DFT results

HSE06@PBE predicts that the (110) facet of ordered CsBr$_{0.5}$I$_{0.5}$ (P4/mmm, no. 123) (9.3 Å film) has a calculated direct band gap of 4.501 eV.

PBE+D3(BJ) predicts that an isolated sheet of SnSSe (C2/m, no. 12) (2 layers) has a hole eff. mass (directional harmonic avg.) of 0.398 m₀.

PBEsol gives the (11-20) surface of NiAl6 (R-3m) (7.0 Å film) an E$_{vac}$ − E$_F$ of 4.2 eV.

PET-OMat-S+D3(BJ) (machine-learned potential) gives W2MoS3Se3 (Cm) a Hill shear modulus of 36.24 GPa, a VRH Young's modulus of 89.67 GPa and a Poisson's ratio from the Hill-averaged bulk and shear moduli of 0.237.

PBE predicts that the (010) facet of TiW$_5$ (Cmmm, no. 65) (20.2 Å film) has an E$_{vac}$ − E$_F$ of 4.9 eV.

SCAN gives neutral interstitial H in ordered WSe$_{1.5}$Te$_{0.5}$ (P3m1, no. 156) (24-atom cell) a calculated largest energy gap near the Fermi level of 0.576 eV and a calculated E$_{LUMO}$ − E$_{HOMO}$ of 0.000 eV.

mBJ predicts that CaMgNi4O8 (I-4) has a hole eff. mass (directional harmonic avg.) of 2.096 m₀ and a maximum local spin moment of 1.072 Bohr magnetons.

PW91 gives the (001) facet of CoNiSi$_2$ (P2$_1$, no. 4) (13.3 Å film) (remark: doubtful: it includes the strain energy of another functional's geometry) a surface energy γ of 1.3 J/m2.

PBE gives V substituting for Mo (site 1 of 2) in TiNb2Mo2N5 (P3m1) (25% V) a cell parameter a of 2.904 Å, a lattice parameter c of 14.05 Å, a ⟨d$_{NN}$⟩ (dopant site, 6-fold coordination) of 2.123 Å and a relative change in mean atomic volume of -1.410 %.

optB88-vdW gives a neutral Zr monovacancy in ordered Zr$_{0.5}$Ti$_{0.5}$N (R$\bar{3}$m, no. 166) (32-atom cell) a density of states N(E) averaged over approximately E$_F$ ± 0.4 eV of 0.334 states/eV per atom.

r²SCAN gives ordered Ta$_{0.75}$Nb$_{0.25}$C (I4/mmm, no. 139) a density of states N(E) averaged over approximately E$_F$ ± 0.4 eV of 0.309 states/eV per atom.

LDA predicts that SnSi$_5$C$_6$ (P3m1, no. 156) has a calculated largest energy gap near the Fermi level of 0.786 eV and a calculated E$_{LUMO}$ − E$_{HOMO}$ of 0.786 eV.